Simulation summary

Q: What does DFT-LDA give for trigonal PbWS2Se2 in P-3m1, trigonal?
A: The mean atomic volume is 20.7 Å³ per atom.

Q: What does r2SCAN meta-GGA give for tetragonal yttrium platinum germanide (YPt2Ge2) in P4/nmm, tetragonal?
A: The D(E) averaged from about 0.2 eV below to about 0.2 eV above E_F is 0.480 states/eV per atom.

Q: What does GAM give for monoclinic ordered SnS0.25Se0.5Te0.25 in P2/m, monoclinic (at 1.5 GPa)?
A: The theoretical E_gap is 0.00 eV.

Q: What does DFT (PBEsol) give for AgNaIn2Te4 in I-42m (remark: doubtful: the gap is so narrow that the bands may be inverted)?
A: The conduction-band effective mass is 0.05 m0.